{"formula": "magnesium boronitride", "sg": "P4/mmm", "xc": "MS0", "effective mass of electrons [m_0]": 0.30}
{"formula": "Pb₂LaNbO₆", "sg": "I4/m", "xc": "TASK", "effective mass of electrons [m_0]": 0.39}
{"formula": "BiAlSe3", "sg": "R3m", "xc": "TASK", "effective mass of electrons [m_0]": 0.34}
{"formula": "ordered In₀.₃₇₅Al₀.₆₂₅P₀.₇₅As₀.₂₅", "sg": "R3m", "xc": "DFT-PBEsol", "effective mass of electrons [m_0]": 0.35}
{"formula": "Rb₂HfBrI₅", "sg": "I4mm", "xc": "r²SCAN+SOC", "remark": "doubtful", "effective mass of electrons [m_0]": 1.18}
{"formula": "Mg₄GeTe₃S₂", "sg": "Cm", "xc": "LAK", "effective mass of electrons [m_0]": 0.36}
{"formula": "BaCaSn2O6", "sg": "Imm2", "xc": "r²SCAN+D3(BJ)", "effective mass of electrons [m_0]": 0.33}
{"formula": "ordered MgZnSn₀.₅Si₀.₅O₄", "sg": "C2/m", "xc": "DFT-HSE06", "effective mass of electrons [m_0]": 0.32}